Simulation summary

diffusion of chromium atoms along the Σ9 coincidence-site-lattice symmetric tilt boundary (221)[1-10] in fcc gold | RPBE (remark: the same calculation in r2SCAN missed its lab check) | segregation energy from the Au lattice interior, most stable bulk site as reference (negative = stable segregation) 0.00 eV